According to r2SCAN+U, CaMo2O4 in Pmmn has a Ca phonon band center of 213 cm⁻¹, a Mo phonon band center of 218 cm⁻¹ and an O phonon band center of 436 cm⁻¹.
According to r2SCAN+U, Sr2MnTaO6 in P21/c has a volume per atom of 12.6 Å³/atom.
According to r2SCAN+U, Sr4Mn3O10 in Cmce has a root-mean-square displacement of Sr along one axis at 0 K of 0.041 Å, a root-mean-square displacement of Mn along one axis at 0 K of 0.035 Å and a root-mean-square displacement of O along one axis at 0 K of 0.059 Å.
According to r2SCAN and r2SCAN+rVV10, BaSb in P-62m has a high-frequency dielectric constant of 8.31, a vibrational part of the static dielectric constant of 4.23, a refractive index (RI) of 2.88, a double refraction of 0.868, a below-bandgap Fresnel reflectance of 0.235 and an electronic polarizability volume of 14.5 Å³ per formula unit.
According to r2SCAN + SOC, electrons in PrRhC2 in Amm2 (remark: The undoped crystal's own electrons and holes change the coefficient by 10 μV/K or more up to 10²¹ per cm³ at 300 K, up to 10²¹ at 600 K and up to 10²¹ at 900 K, and the second set's often at heavier doping and lower temperature too. Those values hang on the overlap, and on giving electrons and holes the same relaxation time. r2SCAN can close a real gap) has a thermopower at 600 K for a doping level of 1e+18 cm⁻³ of -14 uV/K, a thermopower at 600 K for a doping level of 1e+19 cm⁻³ of -14 uV/K, a thermopower at 600 K for a doping level of 1e+20 cm⁻³ of -14 uV/K and a thermopower at 600 K for a doping level of 1e+21 cm⁻³ of -16 uV/K.
At the r2SCAN level, LiZnPS4 (lithium zinc thiophosphate) in I-4 shows a root-mean-square displacement of Li along one axis at 0 K of 0.095 Å, a root-mean-square displacement of Zn along one axis at 0 K of 0.050 Å, a root-mean-square displacement of P along one axis at 0 K of 0.048 Å and a root-mean-square displacement of S along one axis at 0 K of 0.057 Å.
According to HSE06 + SOC, conduction-band electrons in HgAsP in P3m1 has a maximum PF/τ at room temperature of 13 ×10¹⁰ W/(m K² s), a maximum PF/τ at 600 K of 49 ×10¹⁰ W/(m K² s) and a maximum PF/τ at 900 K of 97 ×10¹⁰ W/(m K² s).
At the r2SCAN + SOC level, electrons in MgCdZn2S4 in I-42m shows a thermopower at 600 K for a doping level of 1e+18 cm⁻³ of -388 uV/K, a thermopower at 600 K for a doping level of 1e+19 cm⁻³ of -200 uV/K and a thermopower at 600 K for a doping level of 1e+20 cm⁻³ of -65 uV/K.
At the r2SCAN level, SrZrSi2O7 in C2 (at a temperature of 600 K) shows a median MFP of heat-carrying phonons of 2.7 nm, a median group velocity of heat-carrying phonons of 2.9 km s⁻¹ and a median τ of heat-carrying phonons of 0.93 ps.
At the r2SCAN+rVV10 level, Cs2CeI4Br2 in C2/m (remark: has imaginary modes; without LO-TO splitting) shows a highest-frequency Γ mode without LO–TO splitting of 208 cm⁻¹.
According to r2SCAN+rVV10, NaBaBi in P-62m (at a temperature of 600 K) has a lattice thermal conductivity of 0.93 W/m·K, an isotopically pure lattice thermal conductivity of 0.93 W/m·K, a lattice thermal conductivity κ_L for 100 nm grains of 0.77 W/m·K, a thermal diffusivity α (lattice only) of 0.82 mm²/s, a C_V of 1.13 MJ/(m³ K) and an anharmonic phonon linewidth as a percentage of phonon frequency (weighted by heat capacity) of 3.7.
At the r2SCAN + SOC level, hole transport in Al2Si4O10(O2) in P-1 (remark: The holes are so heavy that they may hop rather than move in bands, which the calculation assumes) shows a thermopower at room temperature for a doping level of 1e+18 cm⁻³ of 780 uV/K, a thermopower at room temperature for a doping level of 1e+19 cm⁻³ of 581 uV/K, a thermopower at room temperature for a doping level of 1e+20 cm⁻³ of 382 uV/K and a thermopower at room temperature for a doping level of 1e+21 cm⁻³ of 175 uV/K.